Calculated properties

| crystal | space group | case | functional | remark | result | lab value |
|---|---|---|---|---|---|---|
| L11 NiCu | - | at 1.5 GPa | PBEsol | - | volume per atom 10.7 Å³/atom | - |
| GeSb2S4 | R3m | -2.4% biaxial strain in the (0001) plane | rev-vdW-DF2 | doubtful: the gap is so narrow that the bands may be crossed or inverted | calculated band gap 0.05 eV | - |
| HfNbN2 | P4/mmm, tetragonal | +2% uniaxial strain along [100] | PET-OMat-S (machine-learned potential) | - | volume per atom 11.4 Å³/atom | - |
| ordered Zr0.5Ti0.5O2 | P2/c, monoclinic | +1% biaxial strain in the (010) plane | BLYP | - | electron effective mass m* 0.70 mₑ | - |
| PtAgCu2 | P2, monoclinic | on the lattice of NiAgCu2 | PBE | - | DOS within ~0.2 eV of E_F 0.346 states/eV per atom | - |
| gold dioxide (AuO2) | Cmcm, orthorhombic | +1.5% biaxial strain in the (001) plane | PBE+D3(BJ) | - | ρ 9.138 g cm⁻³; strain perpendicular to the (001) plane -1.268 % | - |
| Cu2InScO4 | P2/m, monoclinic | - | PBEsol | - | shear modulus (VRH average) 38.82 GPa; Young's modulus (Voigt–Reuss–Hill average) 106.6 GPa; Voigt-Reuss-Hill Poisson ratio ν_VRH 0.373; isotropic aggregate V_P 5.886 km s⁻¹; polycrystalline transverse sound velocity 2.652 km s⁻¹ | - |
| copper(I) oxide (Cu2O) | Pn-3m, cubic | +3% uniaxial strain along [111], other dimensions held | rigid-ion Morse (force field) | without LO-TO splitting | top zone-centre optical mode 645 cm^-1 | unstrained Cu2O (Pn-3m): highest zone-centre phonon = 637 cm⁻¹ (Γ4- (Γ15-) mode) |
| BiAsSe2Te | R3m | - | PBE+D3(BJ) | - | ΔH_f -0.16 eV/atom | - |
| Ba2InSbO6 | P4/mmm, tetragonal | - | PBE+D3(BJ) | - | bulk modulus 119 GPa | - |
| Rb2AuCuO2 | C2/m | - | r2SCAN | - | electron effective mass m* 0.96 mₑ | - |
| TiWRuNi | P4mm, tetragonal | - | PBE | without LO-TO splitting | top zone-centre optical mode 264 cm^-1 | - |